aluminum antimonide/cadmium selenide heterojunction on AlSb(110) by HSE06+SOC (remark: this method failed a lab check: barrier for electrons) -> electron barrier from AlSb into CdSe -1.36 eV
In0.1875Ga0.8125Sb/Al0.6875Ga0.3125As0.4375Sb0.5625 heterojunction on GaSb(001) by HSE06+SOC -> electron barrier from In0.1875Ga0.8125Sb into Al0.6875Ga0.3125As0.4375Sb0.5625 0.257 eV, hole barrier from In0.1875Ga0.8125Sb into Al0.6875Ga0.3125As0.4375Sb0.5625 0.503 eV, theoretical energy gap of In0.1875Ga0.8125Sb 0.425 eV, theoretical energy gap of Al0.6875Ga0.3125As0.4375Sb0.5625 1.19 eV
magnesium selenide/Hg0.125Cd0.875S0.6875Se0.3125 heterojunction on InP(001) by HSE06+SOC -> electron barrier from MgSe into Hg0.125Cd0.875S0.6875Se0.3125 -1.43 eV, hole barrier from MgSe into Hg0.125Cd0.875S0.6875Se0.3125 -0.560 eV, theoretical energy gap of MgSe 3.52 eV, theoretical energy gap of Hg0.125Cd0.875S0.6875Se0.3125 1.54 eV
Sr0.5Pb0.5SnO3/Ba0.5Sr0.5Zr0.75Sn0.25O3 heterojunction on SrHf0.75Ti0.25O3(001) by a dielectric-dependent hybrid+SOC (remark: this method failed a lab check: barrier for electrons) -> electron barrier from Sr0.5Pb0.5SnO3 into Ba0.5Sr0.5Zr0.75Sn0.25O3 1.83 eV
β-Ga2O3/β-In0.25Ga1.75O3 on β-AlIn0.5Ga0.5O3(010) by a dielectric-dependent hybrid+SOC -> electron barrier from β-Ga2O3 into β-In0.25Ga1.75O3 -0.197 eV, theoretical energy gap of β-Ga2O3 4.93 eV, theoretical energy gap of β-In0.25Ga1.75O3 4.78 eV
GaAs0.4375P0.5625/In0.25Al0.625Ga0.125As heterojunction on In0.125Al0.875As(001) by HSE06+SOC -> electron barrier from GaAs0.4375P0.5625 into In0.25Al0.625Ga0.125As 0.126 eV, hole barrier from GaAs0.4375P0.5625 into In0.25Al0.625Ga0.125As 0.195 eV, theoretical energy gap of GaAs0.4375P0.5625 1.52 eV, theoretical energy gap of In0.25Al0.625Ga0.125As 1.84 eV
LaAl0.75Y0.25O3/NaNb0.75Sb0.25O3 heterojunction on SrTiO3(001) by a dielectric-dependent hybrid+SOC (remark: this method failed a lab check: barrier for electrons) -> electron barrier from LaAl0.75Y0.25O3 into NaNb0.75Sb0.25O3 -2.67 eV
InAs0.125Sb0.875/InSb on InSb(110) by HSE06+SOC (remark: a layer has next to no gap) -> electron barrier from InAs0.125Sb0.875 into InSb 0.228 eV, hole barrier from InAs0.125Sb0.875 into InSb -0.0234 eV, theoretical energy gap of InAs0.125Sb0.875 -0.127 eV, theoretical energy gap of InSb 0.0771 eV
In0.625Al0.375P/In0.375Ga0.625As0.9375P0.0625 on In0.5Al0.5P(001) by HSE06+SOC -> electron barrier from In0.625Al0.375P into In0.375Ga0.625As0.9375P0.0625 -0.623 eV, hole barrier from In0.625Al0.375P into In0.375Ga0.625As0.9375P0.0625 -0.719 eV, theoretical energy gap of In0.625Al0.375P 2.22 eV, theoretical energy gap of In0.375Ga0.625As0.9375P0.0625 0.880 eV
β-Al1.5In0.5O3/β-Al0.25In0.25Ga1.5O3 heterojunction on β-Ga2O3(001) by a dielectric-dependent hybrid+SOC -> electron barrier from β-Al1.5In0.5O3 into β-Al0.25In0.25Ga1.5O3 -0.809 eV, theoretical energy gap of β-Al1.5In0.5O3 6.11 eV, theoretical energy gap of β-Al0.25In0.25Ga1.5O3 5.04 eV
lead titanate/K0.5Ag0.5Ta0.75Sb0.25O3 heterojunction on PrScO3(001) by a dielectric-dependent hybrid+SOC (remark: this method failed a lab check: barrier for electrons) -> electron barrier from PbTiO3 into K0.5Ag0.5Ta0.75Sb0.25O3 0.359 eV
Al0.625Ga0.375As/Al0.6875Ga0.3125As0.6875Sb0.3125 heterojunction on GaAs(001) by HSE06+SOC -> electron barrier from Al0.625Ga0.375As into Al0.6875Ga0.3125As0.6875Sb0.3125 -0.112 eV, hole barrier from Al0.625Ga0.375As into Al0.6875Ga0.3125As0.6875Sb0.3125 -0.491 eV, theoretical energy gap of Al0.625Ga0.375As 1.95 eV, theoretical energy gap of Al0.6875Ga0.3125As0.6875Sb0.3125 1.35 eV
cadmium selenide/Cd0.625Mg0.375Se0.875Te0.125 heterojunction on InP(001) by HSE06+SOC -> electron barrier from CdSe into Cd0.625Mg0.375Se0.875Te0.125 0.479 eV, theoretical energy gap of CdSe 1.30 eV, theoretical energy gap of Cd0.625Mg0.375Se0.875Te0.125 1.67 eV
In0.75Ga0.25As/AlAs0.4375Sb0.5625 heterojunction on InP(001) by HSE06+SOC -> electron barrier from In0.75Ga0.25As into AlAs0.4375Sb0.5625 1.02 eV, hole barrier from In0.75Ga0.25As into AlAs0.4375Sb0.5625 0.00666 eV, theoretical energy gap of In0.75Ga0.25As 0.448 eV, theoretical energy gap of AlAs0.4375Sb0.5625 1.48 eV
In0.125Ga0.875N/Al0.125Ga0.875N heterojunction on GaN(0001) by HSE06+SOC -> electron barrier from In0.125Ga0.875N into Al0.125Ga0.875N 0.479 eV, theoretical energy gap of In0.125Ga0.875N 2.75 eV, theoretical energy gap of Al0.125Ga0.875N 3.47 eV
Cd0.125Zn0.875O/zinc oxide heterojunction on GaN(10−10) by HSE06+SOC -> electron barrier from Cd0.125Zn0.875O into ZnO 0.284 eV, theoretical energy gap of Cd0.125Zn0.875O 2.13 eV, theoretical energy gap of ZnO 2.47 eV